Calculated properties

Calculations on Ba₂SrAu₂Zn₂As₄ (C2/m) with PET-MAD-S 1.6+D3(BJ) (machine-learned potential) yield an enthalpy of formation of -0.9 eV atom⁻¹.

With DFT-r2SCAN, we obtain for Ta₂MoN₃ (Pmc2₁) an enthalpy of formation of -0.9 eV atom⁻¹.